DFT results

Within r²SCAN+rVV10, a C atom (in C2H6Al; bonded to 3 H and Al; C-Al 2.02 Å) of the adsorbed product of the step O-SiMe3* + Al2Me6 → O-Al2Me5* + SiMe4 (earlier: SiMe3(NMe2) binds at O-H and loses NMe2 as HNMe2) on hydroxyl-terminated α-Al₂O₃(0001) at a bridging OH coverage of 15.3 nm⁻² (0.73 nm⁻² coverage) (remark: the product may have lower forms) is found to have a shortest bond length C-H of 1.09 Å, a longest bond length C-H of 1.10 Å and a height above the adsorbate-free surface's top heavy atom of 2.6 Å.

Within HSE06 on r²SCAN geometries, an O atom (bonded to 2 In and 2 Zn; 3.28 Å from the defect) at interstitial H (charge -1; as H on metal; nearest metals Ga at 1.7 Å, In at 1.9 Å, In at 3.0 Å, Ga at 3.0 Å and In at 3.2 Å) in amorphous InGaZnO_x (In/Ga/Zn molar ratio 2/1/2) (remark: such values missed their lab check; a learned potential made the glass; usually not the lowest form at this charge) is found to have a quadrupole coupling C_Q of ¹⁷O of -1.97 MHz.